DFT results

According to HSE, interstitial O near the interface of amorphous Al2O3 on bixbyite In2O3(001) (1.9 Å into the amorphous Al2O3 from interface 2, bonded to 2 Al + 1 In at charge +2, bonded to 4 Al at charge -2) (remark: one site in one model; the glass itself may hold the carrier; the defect moves or rebonds away from this site; this method missed its lab check) has a thermodynamic charge transition level ε(0/-2) above the valence-band maximum of bixbyite In₂O₃ of 2.44 eV, a transition level below conduction band of bixbyite In2O3 (0/-2) of 0.16 eV, a 0/-2 trap level above the valence band edge of amorphous Al₂O₃ of 2.05 eV and an EC − Et (0/-2, a-Al₂O₃) of 3.39 eV.
At the PBEsol ΔSCF on r²SCAN geometries level, a Se–Al defect pair (SeSi–AlSi) in diamond cubic Si (charge +1, atom: Se with 3 Si at 2.48 Å and 1 Al at 2.57 Å, part of the defect) (remark: such values missed their lab check, which had only other elements; one k-point can split like atoms by about 0.3 eV; less sure, as charge may have moved towards the hole) shows a ΔEB(Se 3d) relative to Se_Si (q = 0) of 0.80 eV.
At the r²SCAN+rVV10 level, Ti-substituted Pbca HfO₂ (antipolar orthorhombic), Ti/(all cations) = 6.25% (epitaxial constraint: polar phase (111), biaxial strain -3%, orientation of lowest energy for this phase, 1 SQS, Hf₃₀Ti₂O₆₄) (remark: not checked against measurements) shows a shortest pseudocubic lattice parameter of 4.923 Å, an intermediate pseudocubic lattice constant of 4.982 Å and a longest pseudocubic lattice parameter of 5.150 Å.
According to r²SCAN+rVV10, hexagonal wurtzite Al₀.₆₇Sc₀.₃₃N with a cation-site Ti fraction of 8.33% and an anion-site C fraction of 8.33% (fully relaxed, single Al₂₈Sc₁₆Ti₄C₄N₄₄ SQS) has an average effective coordination number of Al of 4.0, an average bond length of Al of 1.915 Å, an average effective coordination number of Sc of 4.0, an average bond length of Sc of 2.091 Å, an average effective coordination number of Ti of 4.0 and an average bond length of Ti of 1.964 Å.